Calculated properties

Formula  Case  Theory  Remark  Absolute IR intensity A per cell (E-field perpendicular to the surface) [km/mol]
α-cristobalite SiO2(101) with a single-silanol density of 4.9 nm⁻²  band of the Hf-O stretch of OH bonded to Hf (mixed with the bend of OH bonded to Hf; the 2nd highest in wavenumber of 3 such; one mode per cell) at the reacting site before the step Hf-O-H* + AlMe3 → Hf-O-AlMe2* + CH4 (earlier: HfCl4 binds at O-H and loses Cl as HCl, then H2O replaces the grafted group's Cl with OH, releasing HCl (three times)), cell area 1.6 nm²  r²SCAN+rVV10  not checked against measurements; less sure, as it couples to atoms that were held  1.0